Calculated properties

At the RPBE+D3 level, orthorhombic In7AlAs8 in Pmm2 (+4.5% biaxial strain in the (001) plane, other dimensions held) shows a calculated energy gap of 0.00 eV.